CdMg3Te4 in P-43m, tantalum on the cadmium site (TaCd), alloy with ordered site occupancies by HSE06 => emission width at 300 K (hole capture at charge 0) 0.27 eV
Al3As4In in P-43m, titanium interstitial (Ti_i), alloy with ordered site occupancies by HSE06 (remark: a lower state may be missing; this method missed its lab check on levels) => emission width at 300 K (electron capture at charge +2) 0.22 eV
MgO2Zn in Pmc21, copper on the magnesium site (CuMg), alloy with ordered site occupancies by HSE06 (remark: this method missed its lab check on levels) => emission width at 300 K (electron capture at charge +1) 0.63 eV
trigonal LiNbO3, cadmium on the lithium site (CdLi) by DD-RSH-CAM (remark: this method missed its lab check on levels) => emission width at 300 K (hole capture at charge 0) 0.72 eV